Calculations on the reaction RuCpEt(CO)2 → C9H9O2Ru* + H* (by C-H scission; RuCpEt(CO)2 = dicarbonyl(cyclopentadienyl)(ethyl)ruthenium) on clean (111) surface of copper (0.88 nm² cell) with r²SCAN+rVV10 yield a C–H separation at the saddle point for the bond that breaks of 1.60 Å and a lower bound for the imaginary normal-mode frequency of the first-order saddle point of 994 cm⁻¹.

With r²SCAN+rVV10, we obtain for the reaction Ru(EtCp)(dmpd) → C14H19Ru* + H* (by C-H scission, on the surface's metal atoms; Ru(EtCp)(dmpd) = (2,4-dimethylpentadienyl)(ethylcyclopentadienyl)ruthenium) on TiN (100), bare (1.16 nm² cell) (remark: its electronic state is in doubt) a C–H separation at the saddle point for the bond that breaks of 1.61 Å and a lower bound for the imaginary normal-mode frequency of the first-order saddle point of 931 cm⁻¹.

Calculations on the reaction Ga(CH3)3(g) + H* → Ga(CH3)2* + CH4(g) (exchange with a surface group; the molecule's C atom bonds to the surface group's H atom, and the rest of the molecule stays on the surface) at a surface N atom on hydrogen-terminated GaN(000-1) surface (H on three top atoms in four, 1.05 nm² cell) with r²SCAN+rVV10 yield a transition-state interatomic distance of the C–H bond made in the reaction of 1.30 Å, a R(Ga-C) in the transition-state geometry, bond broken of 2.39 Å, a R(N-H) in the transition-state geometry, bond broken of 1.48 Å and a lower bound on the size of the imaginary frequency along the reaction coordinate at the TS of 1094 cm⁻¹.

Calculations on the reaction benzotriazole → C6H4N3* + H* (by C-H scission) on bare W(110) (1.13 nm² cell) with r²SCAN+rVV10 yield a C–H separation at the saddle point for the bond that breaks of 1.57 Å and a lower bound for the imaginary normal-mode frequency of the first-order saddle point of 1205 cm⁻¹.

Calculations on the reaction RuCpEt(CO)2 → C9H9O2Ru* + H* (by C-H scission; RuCpEt(CO)2 = dicarbonyl(cyclopentadienyl)(ethyl)ruthenium) on clean (0001) surface of ruthenium (1.01 nm² cell) with r²SCAN+rVV10 yield a C–H separation at the saddle point for the bond that breaks of 1.43 Å, a lower bound for the imaginary normal-mode frequency of the first-order saddle point of 743 cm⁻¹ and a ΔZPE‡ relative to the separated reactants of -0.22 eV.

Calculations on the reaction CH3* + H* → CH4(g) (recombinative desorption) at the two atoms of one dimer (Ge-CH3 and Ge-H) on otherwise H-covered Si(001)-2×1 (2.36 nm² cell) with r²SCAN+rVV10 yield a transition-state interatomic distance of the C–H bond made in the reaction of 1.48 Å, a R(Ge-C) in the transition-state geometry, bond broken of 2.21 Å, a R(Ge-H) in the transition-state geometry, bond broken of 1.95 Å and a lower bound on the size of the imaginary frequency along the reaction coordinate at the TS of 1319 cm⁻¹.

Calculations on the reaction OMe* → H2C=O* + H* (ligand's decomposition on a metal; following MeOH → OMe* + H) on clean molybdenum (110) surface (1.12 nm² cell) with r²SCAN+rVV10 yield a R(C-H) in the transition-state geometry, bond broken of 1.55 Å and a lower bound on the size of the imaginary frequency along the reaction coordinate at the TS of 1015 cm⁻¹.

Calculations on the reaction Hacac → C5H7O2* + H* (by C-H scission; Hacac = acetylacetone (enol)) on clean (0001) surface of cobalt (0.84 nm² cell) with r²SCAN+rVV10 yield a C–H separation at the saddle point for the bond that breaks of 1.49 Å, a lower bound for the imaginary normal-mode frequency of the first-order saddle point of 882 cm⁻¹ and a ΔZPE‡ relative to the separated reactants of -0.17 eV.